At the DFT (r2SCAN) level, diffusion of the interstitial O along the coincidence interface of C54 TiSi2(001) with Ru(0001) (matched at 1:3 surface cells, rotated by 29.9°, Ru strained by 2% and 1.4%, with a the shortest axis and c the longest) (remark: this method missed its lab check; an idealized interface) shows a segregation energy from the same defect in bulk TiSi2 (negative if bound) of -0.56 eV. According to DFT (r2SCAN), diffusion of the pair of substitutional As and a vacancy on Si sites along the (131) twin boundary in C54 TiSi2 (lattice parameters labelled so that a < b < c) (remark: not checked against measurements) has a segregation energy from the same defect in bulk TiSi2 (negative if bound) of -1.30 eV.